{"compound": "β-Si3N4(0001) surface with 6.0 NH2/nm² and 6.0 NH/nm²", "system": "reaction N-H* + PO(OMe)3 → N-PO(OMe)2* + MeOH (first ligand exchange), slab area 1.50 nm² per cell", "method": "r2SCAN+rVV10", "remark": "charges from the smooth valence density", "Bader charge of the reacting N atom at the transition state [e]": -1.78, "Bader charge of the reacting H atom at the transition state [e]": 0.56, "Bader charge of the reacting P atom at the transition state [e]": 3.50, "Bader charge of the reacting O atom at the transition state [e]": -1.19}